DFT results

| Crystal | Case | Theory | Remark | Result |
|---|---|---|---|---|
| Ir(acac)3(ads) → Ir(CH3C(O)CC(CH3)O)(acac)2(ads) + H(ads) on B-precovered Ir(211) (2.2 B/nm²) | 1.82 nm² cell, acac: acetylacetonate | rev-vdW-DF2 | this method missed its lab check on clean surfaces' barriers | activation barrier relative to the adsorbed reactant 1.07 eV; transition-state energy relative to the gas-phase reactant -1.92 eV |
| reaction N2H4* → 2 NH2* on Rh(111) precovered with 1.3 hfac per nm² | 1.57 nm² cell, hfac: hexafluoroacetylacetonate | rev-vdW-DF2 | this method missed its lab check on clean surfaces' barriers | activation barrier relative to the adsorbed reactant 0.62 eV; reverse E_a relative to isolated adsorbed products 1.79 eV |
| reaction chd* → cyclo[CH2CHCHCHCHCH]* + H* on Ru(0001) precovered with 3.1 Me-amd per nm² | 1.59 nm² cell, Me-amd: N,N'-dimethylacetamidinate, chd: 1,3-cyclohexadiene | rev-vdW-DF2 | this method missed its lab check on clean surfaces' barriers | activation barrier relative to the adsorbed reactant 0.62 eV |